Task: estimate the transition-state theory on RPBE with r2SCAN+rVV10's prefactor result for the isolated Zn adatom on Ir(111) at an A step (square microfacet) (remark: the same calculation in r2SCAN+rVV10 missed its lab check on barriers; only a scale, as the barrier is under 3 kT).
Answer: intralayer hop rate per path on the terrace, 250 °C 2.4e+11 s⁻¹ and intralayer hop rate per path on the terrace, 400 °C 3.8e+11 s⁻¹

Q: What does transition-state theory on r2SCAN+rVV10 with PBEsol's prefactor give for a single Mn adatom at a close-packed step of V(110) (remark: this method missed its lab check on barriers; the program warned about an electronic state; functionals disagree on its spin; only a scale, as the barrier is under 3 kT)?
A: The intralayer hop rate per path on the terrace, 250 °C is 1.1e+11 s⁻¹ and the intralayer hop rate per path on the terrace, 400 °C is 2.2e+11 s⁻¹.

Q: What does transition-state theory on PBEsol with r2SCAN+rVV10's prefactor give for an isolated Pd adatom at the B-type step (triangular microfacet) on Ag(111) (remark: the same calculation in r2SCAN+rVV10 missed its lab check on barriers; only a scale, as the barrier is under 3 kT)?
A: The intralayer hop rate per path on the terrace, 25 °C is 2e+11 s⁻¹, the intralayer hop rate per path on the terrace, 100 °C is 3.1e+11 s⁻¹, the intralayer hop rate per path on the terrace, 250 °C is 5.2e+11 s⁻¹ and the intralayer hop rate per path on the terrace, 400 °C is 7e+11 s⁻¹.

Q: What does transition-state theory on PBEsol with r2SCAN+rVV10's prefactor give for a single Mg adatom at an A step (with a square microfacet) of Au(111) (remark: the same calculation in r2SCAN+rVV10 missed its lab check on barriers; the adatom is metastable, as it's lower once it enters or rearranges the surface; only a scale, as the barrier is under 3 kT)?
A: The intralayer hop rate per path on the terrace, 25 °C is 1.2e+11 s⁻¹, the intralayer hop rate per path on the terrace, 100 °C is 2.1e+11 s⁻¹, the intralayer hop rate per path on the terrace, 250 °C is 4e+11 s⁻¹ and the intralayer hop rate per path on the terrace, 400 °C is 5.8e+11 s⁻¹.

Q: What does transition-state theory on RPBE with PBEsol's prefactor give for a single Ag adatom at an A step (with a square microfacet) of Rh(111) (remark: the same calculation in r2SCAN+rVV10 missed its lab check on barriers; only a scale, as the barrier is under 3 kT)?
A: The intralayer hop rate per path on the terrace, 25 °C is 1e+11 s⁻¹, the intralayer hop rate per path on the terrace, 100 °C is 1.7e+11 s⁻¹, the intralayer hop rate per path on the terrace, 250 °C is 3e+11 s⁻¹ and the intralayer hop rate per path on the terrace, 400 °C is 4.2e+11 s⁻¹.

Q: What does transition-state theory on r2SCAN+rVV10 give for a Pd monomer at a close-packed step on Pt(100) (remark: this method missed its lab check on barriers; the program warned about an electronic state)?
A: The intralayer hop rate per path on the terrace, 25 °C is 0.011 s⁻¹, the intralayer hop rate per path on the terrace, 100 °C is 8.9 s⁻¹, the intralayer hop rate per path on the terrace, 250 °C is 17000 s⁻¹ and the intralayer hop rate per path on the terrace, 400 °C is 1.2e+06 s⁻¹.

Q: What does transition-state theory on r2SCAN+rVV10 give for a single Zr adatom at an A step (with a square microfacet) of Al(111) (remark: this method missed its lab check on barriers; the adatom is metastable, as it's lower once it enters or rearranges the surface; only a scale, as the barrier is under 3 kT)?
A: The intralayer hop rate per path on the terrace, 400 °C is 1.7e+11 s⁻¹.

Q: What does transition-state theory on r2SCAN+rVV10 with PBEsol's prefactor give for an isolated Ni adatom at the B-type step (triangular microfacet) on Pd(111) (remark: this method missed its lab check on barriers; the slab's magnetism may be an artefact; only a scale, as the barrier is under 3 kT)?
A: The intralayer hop rate per path on the terrace, 400 °C is 1.5e+11 s⁻¹.